Simulation summary

formula	system	functional	remark	segregation energy from a substitutional site in bulk Cu (negative if bound) (most stable site) [eV]
grain-boundary Ta in fcc Cu (Σ27 symmetric tilt, (115) plane, [1-10] axis)	one solute atom per 1.00 nm²	PBEsol	the same calculation in r2SCAN missed its lab check	-0.58